DFT results

Zn2OH(OH) (Cmc21) by an optimally tuned hybrid (PBE-based, with a spin-orbit correction) -> theoretical band gap indirectness (E<sub>dir</sub> − E<sub>g</sub>) from the optimally tuned hybrid 0.34 eV